DFT results

r²SCAN gives molecular O$_{2}$ at an interstitial site in a-InGaZnO$_{4}$ generated with a cooling rate of 270 K/ps (charge -2, as a peroxide ion, with O bonded to In at 2.23 Å, In at 2.39 Å, and O bonded to Ga at 2.00 Å, Ga at 2.20 Å, Ga at 2.25 Å) (remark: a learned potential made the glass) a O-O bond length of 1.487 Å, a highest harmonic wavenumber of the defect's atoms, with the host held of 860 cm-1 and a mean Bader charge of that O of -0.73 e.
scalar-relativistic CCSD(T) gives a neutral P atom interacting with a neutral Au atom in vacuum (lowest-energy electronic solution found, vs. two non-interacting atoms) (remark: not checked against measurements) an interaction energy (1.8 Å apart) of 0.082 eV and an interaction energy (2 Å apart) of -1.859 eV.
r²SCAN+rVV10 predicts that HfCp2Me2 adsorbed on Si(100)-(2×1), with one Cl on each dimer atom (molecularly adsorbed at 0.85 per nm²) (remark: at best metastable, as a reacted form is lower in r2SCAN+rVV10) has a net Bader charge on the adsorbate of 0.01 e and a vacuum level shift on adsorption of 0.05 eV.
LDA gives wurtzite GaN with 33.3% Gd on the cation sublattice ((0001)-oriented film at +1% biaxial strain, single Ga$_{32}$Gd$_{16}$N$_{48}$ special quasirandom structure, monodomain) (remark: not checked against measurements) a piezoelectric constant e33 of 1.91 C/m², a piezoelectric constant e31 of -0.65 C/m², a piezoelectric constant e15 of -0.31 C/m² and a piezoelectric constant e31,f of a clamped film of -1.67 C/m².
PBE0-D3(BJ)//ωB97X-D3(BJ) gives the gas-phase ion-pair formation e⁻ + InMe3(PMe3) → InMe3⁻ + PMe3⁺ + e⁻ (remark: not checked against measurements) a thermochemical threshold energy at 0 K of 8.11 eV.
r²SCAN+rVV10 predicts that a regular Al-O bond near the interface of Al2O3 on cation-terminated In0.5Ga0.5As(001) (1.3 Å into the amorphous Al2O3 from interface 1, the upper cation-terminated (001) face of In0.5Ga0.5As against Al2O3, total charge 0, reaction: among the atoms of Al-O + H2, a step that breaks Ga-O, O-Al, O-Al and H-H and forms Ga-H, In-O and O-H) (remark: one path at one site in one model; the start differs between HSE06 and r2SCAN; not checked against measurements) has an energy of the initial state relative to the neutral site alone and H2 in the gas of 0.36 eV.
rev-vdW-DF2 gives the clean InP(110) surface with an adsorbed Al_5 cluster (most stable cluster geometry obtained, surface reaction not included) (remark: the same calculation in r2SCAN+rVV10 missed its lab check; may include a change of the surface itself; rests on an intact structure that is metastable against reacting with the surface; the flat form isn't level) a binding energy per atom against isolated adatoms (positive if bound) of 0.41 eV, an energy to detach one atom as an isolated adatom of 0.51 eV, an energy per atom relative to the bulk metal of 0.49 eV, a binding energy per atom against free atoms (positive if bound) of 2.86 eV and an energy to split into adsorbed clusters of 3 and 2 atoms of 0.93 eV.
r²SCAN gives B-site Co (CoB) in zinc-blende BN a Bader charge of the Co atom (defect charge +2) of 1.26 e, a Bader charge of the Co atom (defect charge +1) of 1.23 e, a Bader charge of the Co atom (defect charge 0) of 1.17 e and a Bader charge of the Co atom (defect charge -1) of 1.05 e.
ωB97X-D3(BJ) predicts that gaseous GeCl3(O2CH)⁻ (doublet, anion of: trichloro(formato)germane) has a smallest Cl-Ge-O angle of 85 degrees, a largest Cl-Ge-O angle of 146 degrees and a O-Ge-O angle of 50 degrees.
HSE06 on r²SCAN geometries gives an In atom (bonded to 4 O and 1 H; to 5 O without the defect; 2.28 Å from the defect) at an O vacancy holding one H (charge +1; as H on metal; the missing O was bonded to 2 In and 2 Zn; nearest metals Zn at 2.0 Å, In at 2.2 Å, Zn at 2.2 Å, In at 2.3 Å and Ga at 3.7 Å) in amorphous phase of In-Ga-Zn-O with 5:1:6 cation stoichiometry (remark: such values missed their lab check, which had only other elements; a learned potential made the glass) a quadrupole coupling C_Q of ¹¹⁵In of 255 MHz.
r²SCAN+rVV10 gives one NH3 molecule in a-SiBCN (8 at.% H, Si$_{28}$B$_{24}$N$_{54}$C$_{8}$H$_{10}$ supercell) (lowest-energy interstitial site of one cell, centre 1.83 Å from the nearest pristine host atom, shortest contact with the host N···Si 1.88 Å, static configuration) (remark: the glass is a bond-switching model; bonds of the glass change; for the intact gas, which may also react with the glass; counted from a lower form of the glass) a harmonic wavenumber of the guest with the glass held still (highest mode) of 3460 cm-1, a harmonic wavenumber of the guest with the glass held still (2nd highest mode) of 3390 cm-1, a harmonic wavenumber of the guest with the glass held still (3rd highest mode) of 2960 cm-1, a harmonic wavenumber of the guest with the glass held still (4th highest mode) of 1630 cm-1, a harmonic wavenumber of the guest with the glass held still (5th highest mode) of 1580 cm-1 and a harmonic wavenumber of the guest with the glass held still (6th highest mode) of 1340 cm-1.
LDA on r²SCAN+rVV10 geometries predicts that the short-circuited NbN(111)/wz-Al$_{0.67}$Sc$_{0.33}$N(0001)/NbN(111) heterostructure with each electrode terminated by its Nb plane (t$_{FE}$ = 8 cation layers, ordered alloy (minority-cation zigzag chains), B1-NbN strained to match the FE, single domain, abrupt electrode/FE interfaces) (remark: the same calculation in r2SCAN+rVV10 missed its lab check; the electrode is strained by up to 5.0%; a band edge may be pinned at the Fermi level; includes any change in the interface's bonding) has a change in the electron barrier on polarization switching (pointing away from the electrode minus toward it) of 0.58 eV.